Compound, System, Method, Remark, Energy of the hydroxyl pair with respect to the undissociated molecule [eV]
water interstitial (H2O or 2 OH) in a-InGaZnO4 (quench rate 270 K ps⁻¹), "at a site beside a void where it rests at charge 0 as two hydroxyls, with O bonded to Ga at 1.91 Å, In at 2.22 Å, Zn at 2.35 Å, and O bonded to Zn at 2.00 Å, Zn at 2.06 Å, In at 2.25 Å", hybrid DFT (HSE06), "a learned potential made the glass; not checked against measurements, and a related check on crystals missed; one site in one model; includes a lasting rearrangement of the glass", -1.05
amorphous Ga2O3 with one added water molecule (intact or forming two hydroxyl groups), "at a site beside a void where it rests at charge 0 as two hydroxyls, with O bonded to Ga at 1.93 Å, Ga at 2.07 Å, Ga at 2.23 Å, and O bonded to Ga at 1.98 Å, Ga at 2.05 Å", HISS, "a learned potential made the glass; not checked against measurements, and a related check on crystals missed; one site in one model", -0.30
one added water molecule (whole or as two hydroxyls) in amorphous In-Zn oxide (In:Zn = 1:5), "at a site beside a void where it rests at charge 0 as two hydroxyls, with O bonded to Zn at 1.94 Å, Zn at 1.98 Å, Zn at 2.30 Å, and O bonded to Zn at 1.97 Å, Zn at 2.16 Å, Zn at 2.22 Å", HSE06 (relaxed in HSE06), "a learned potential made the glass; not checked against measurements, and a related check on crystals missed; one site in one model", -1.09
one added water molecule (whole or as two hydroxyls) in amorphous In-Ga oxide (In:Ga = 1:1), "at a site beside a void where it rests at charge 0 as two hydroxyls, with O bonded to In at 2.15 Å, Ga at 2.19 Å, In at 2.34 Å, and O bonded to In at 2.21 Å, In at 2.29 Å", HSE06 (relaxed in HSE06), "a learned potential made the glass; not checked against measurements, and a related check on crystals missed; one site in one model", -0.23
one added water molecule (whole or as two hydroxyls) in amorphous In-Zn oxide (In:Zn = 1:1), "at a site beside a void where it rests at charge 0 as two hydroxyls, with O bonded to Zn at 1.99 Å, Zn at 2.12 Å, Zn at 2.47 Å, and O bonded to Zn at 2.02 Å, In at 2.22 Å, Zn at 2.36 Å", DFT (r2SCAN), "a learned potential made the glass; not checked against measurements, and a related check on crystals missed; one site in one model", -0.74
one added water molecule (whole or as two hydroxyls) in amorphous In-Ga-Zn oxide (In:Ga:Zn = 3:1:2), "at a site beside a void where it rests at charge 0 as two hydroxyls, with O bonded to Zn at 2.05 Å, In at 2.23 Å, In at 2.36 Å, and O bonded to In at 2.07 Å, In at 2.15 Å", HSE06 (relaxed in HSE06), "a learned potential made the glass; not checked against measurements, and a related check on crystals missed; one site in one model", -0.35
"incorporated water (one molecule, as H2O or two hydroxyls) in amorphous In-Ga-Zn-O with [In]:[Ga]:[Zn] = 3:1:1", mean over sites beside voids, hybrid DFT (HSE06), "a learned potential made the glass; not checked against measurements, and a related check on crystals missed", -0.48
"incorporated water (one molecule, as H2O or two hydroxyls) in amorphous In-Ga-Zn-O with [In]:[Ga]:[Zn] = 1:3:6", "at a site beside a void where it rests at charge 0 as two hydroxyls, with O bonded to Ga at 1.93 Å, Zn at 2.18 Å, In at 2.28 Å, and O bonded to Zn at 2.00 Å, Zn at 2.08 Å, Ga at 2.12 Å", hybrid DFT (HSE06), "a learned potential made the glass; not checked against measurements, and a related check on crystals missed; one site in one model", -0.29
one added water molecule (whole or as two hydroxyls) in amorphous Ga-Zn oxide (Ga:Zn = 1:5), "at a site beside a void where it rests at charge 0 as two hydroxyls, with O bonded to Zn at 2.01 Å, Zn at 2.05 Å, Zn at 2.09 Å, and O bonded to Ga at 1.94 Å, Zn at 2.07 Å, Zn at 2.12 Å", HSE06 (relaxed in HSE06), "a learned potential made the glass; not checked against measurements, and a related check on crystals missed; one site in one model; includes a lasting rearrangement of the glass", -0.38
"incorporated water (one molecule, as H2O or two hydroxyls) in amorphous In-Ga-Zn-O with [In]:[Ga]:[Zn] = 2:3:1", "at a site beside a void where it rests at charge 0 as two hydroxyls, with O bonded to Ga at 2.08 Å, In at 2.20 Å, In at 2.36 Å, and O bonded to In at 2.11 Å, In at 2.22 Å", hybrid DFT (HSE06), "a learned potential made the glass; not checked against measurements, and a related check on crystals missed; one site in one model", -0.49
one added water molecule (whole or as two hydroxyls) in amorphous In-Zn oxide (In:Zn = 1:3), "at a site beside a void where it rests at charge 0 as two hydroxyls, with O bonded to Zn at 1.95 Å, Zn at 2.09 Å, Zn at 2.13 Å, and O bonded to Zn at 2.01 Å, In at 2.19 Å, Zn at 2.46 Å", DFT (r2SCAN), "a learned potential made the glass; not checked against measurements, and a related check on crystals missed; one site in one model; includes a lasting rearrangement of the glass", -0.72
"incorporated water (one molecule, as H2O or two hydroxyls) in amorphous In-Ga-Zn-O with [In]:[Ga]:[Zn] = 2:1:3", "at a site beside a void where it rests at charge 0 as two hydroxyls, with O bonded to Zn at 2.03 Å, Zn at 2.23 Å, In at 2.27 Å, and O bonded to Ga at 1.89 Å, Zn at 1.99 Å, Zn at 2.20 Å", hybrid DFT (HSE06), "a learned potential made the glass; not checked against measurements, and a related check on crystals missed; one site in one model; includes a lasting rearrangement of the glass", -1.71
one added water molecule (whole or as two hydroxyls) in amorphous Ga-Zn oxide (Ga:Zn = 5:1), "at a site beside a void where it rests at charge 0 as two hydroxyls, with O bonded to Ga at 1.93 Å, Ga at 2.10 Å, and O bonded to Ga at 1.90 Å, Ga at 1.97 Å", DFT (r2SCAN), "a learned potential made the glass; not checked against measurements, and a related check on crystals missed; one site in one model", -0.05
"incorporated water (one molecule, as H2O or two hydroxyls) in amorphous In-Ga-Zn-O with [In]:[Ga]:[Zn] = 1:1:2", "at a site beside a void where it rests at charge 0 as two hydroxyls, with O bonded to Ga at 1.91 Å, In at 2.13 Å, and O bonded to Zn at 1.98 Å, In at 2.21 Å", DFT (r2SCAN), "a learned potential made the glass; not checked against measurements, and a related check on crystals missed; one site in one model; includes a lasting rearrangement of the glass", -0.25
one added water molecule (whole or as two hydroxyls) in amorphous In-Ga-Zn oxide (In:Ga:Zn = 2:1:2), "at a site beside a void where it rests at charge 0 as two hydroxyls, with O bonded to Zn at 1.90 Å, In at 2.18 Å, and O bonded to Zn at 2.06 Å, Zn at 2.16 Å, Zn at 2.22 Å", hybrid DFT (HSE06), "a learned potential made the glass; not checked against measurements, and a related check on crystals missed; one site in one model; includes a lasting rearrangement of the glass", -0.19
one added water molecule (whole or as two hydroxyls) in amorphous In-Ga-Zn oxide (In:Ga:Zn = 1:2:1), mean over sites beside voids, DFT (r2SCAN), "a learned potential made the glass; not checked against measurements, and a related check on crystals missed", -0.53